DFT results

TiNb<sub>2</sub>N [P4/nmm, #129], on the lattice of HfNb2N | HSE | lowest optical phonon frequency at Γ (imaginary shown as negative) 80.24 cm^-1
Ca<sub>3</sub>PI<sub>3</sub> [Pm, #6], on the lattice of Cd3PI3 | HSE | calculated lowest direct band-gap energy E<sub>dir</sub> 1.838 eV
Si6C3Sn2Ge [Fmm2] | HSE | formation enthalpy 0.41 eV/atom
AlGeO<sub>3</sub> [P-31m, #162] | r²SCAN (remark: without LO-TO splitting) | ω<sub>max</sub>(Γ) 822 cm^-1
In<sub>2</sub>Ga<sub>6</sub>Se<sub>7</sub>S [P3m1, #156] | rVV10 | C<sub>33</sub> 38.83 GPa | C<sub>44</sub> 8.05 GPa | Hill-averaged Poisson ratio 0.277
Li<sub>2</sub>SrSnTe<sub>4</sub> [I-42m, #121] | GGA-PBEsol | bulk modulus B 27 GPa
AgAuS [P2<sub>1</sub>/m, #11] | HSE06+D3(BJ) | formation enthalpy -0.05 eV/atom
SnPbSi2O8 [P2/m] | HSE | calculated band gap 2.57 eV
Pb<sub>4</sub>Cd<sub>2</sub>Se<sub>5</sub>Te [P-3m1, #164], +0.75% biaxial strain in the (0001) plane | r²SCAN | calculated band gap 0.61 eV
La<sub>2</sub>Pd<sub>2</sub>Ge [Immm, #71] | GGA-PBEsol | bulk modulus B 94 GPa
Ru2NiAl3 [Cmmm] | GGA-PBEsol (remark: without LO-TO splitting) | ω<sub>max</sub>(Γ) 403 cm^-1
Cd2SrS3 [Immm] | SOGGA11 | bulk modulus B 61 GPa
WZ AlAs | r²SCAN | mass density 3.700 g/cm^3 | nearest-neighbor distance averaged over all atoms 2.456 Å | a 4.005 Å | c-axis length 6.586 Å | minimum nearest-neighbour distance for Al 2.456 Å [experimental value: AlAs (zincblende, F-43m): density 3.76 g/cm³]
Cr<sub>2</sub>SiMoC<sub>4</sub> [P3m1, #156], on the lattice of Ti2SiMoC4 | mBEEF | net magnetic moment μ 0.71 Bohr magnetons per atom
K<sub>2</sub>RbBiF<sub>6</sub> [R3, #146] | r2SCAN+D3(BJ)-ATM | relative permittivity ε<sub>r</sub> (electronic contribution, averaged over directions) 2.111 | static refractive index n(0) averaged over directions 1.453 | linear birefringence (e-ray index minus o-ray index) -0.018
Ga<sub>2</sub>AlP<sub>2</sub>Sb [P3m1, #156] | HSEsol | calculated band gap 0.47 eV